We ran PBEsol ΔSCF on r²SCAN+rVV10 geometries on a surface Mo atom (bonded to 10 Mo, and to C and Zn of the adsorbate; 0.2 Å above the adsorbate-free surface's top heavy atom) beside intact adsorbed ZnEt2 on bare Mo(110) (coverage 0.89 per nm²) (remark: its lab check passed, but had no case like this; at best metastable, as a reacted form is lower) and found that its core-level Mo 3d5/2 binding energy (from the Fermi level, calibrated to one measured line) is 227.73 eV and its core-level Mo 3d5/2 binding-energy shift (relative to the substrate's own line) is -0.16 eV.